Computed values

Task: estimate the PBEsol result for MgBe₂ZnS₄ in #111.
Answer: V/N 17.3 Å³ per atom

Task: estimate the r²SCAN result for full-Heusler TaFe₂Al in #225 (at 16 GPa).
Answer: V/N 11.9 Å³ per atom